First-principles data

Compound	Symmetry	Case	Method	Result
CrNi₂	No. 139	(001) face, 5.3 Å slab	BLYP	density of states within about 0.2 eV of the Fermi level 1.370 states/eV per atom
AlCu₂Ta	No. 99	(110) face, 8.0 Å slab	HISS	density of states within about 0.2 eV of the Fermi level 0.383 states/eV per atom
Bi2Pd	Fm-3m	-	r2SCAN	density of states within about 0.2 eV of the Fermi level 0.357 states/eV per atom; mean Fermi velocity 8.281 10⁵ m/s
Au3Al2	R-3m	-	r2SCAN	density of states within about 0.2 eV of the Fermi level 0.299 states/eV per atom
La₃NiPd₂Sn₃	No. 189	-	HSE12s	density of states within about 0.2 eV of the Fermi level 0.239 states/eV per atom
MgRh₅Ta₄	No. 123	(110) face, 8.2 Å slab	MS-PBEl	density of states within about 0.2 eV of the Fermi level 0.962 states/eV per atom
CrNi4	I4/m	(101) surface, 8.7 Å film	PBEsol	density of states within about 0.2 eV of the Fermi level 1.459 states/eV per atom
PdSr₂	-	(001)-cut slab, approximately 10 Å thick, with La on the outermost Sr sites	SOGGA	density of states within about 0.2 eV of the Fermi level 0.923 states/eV per atom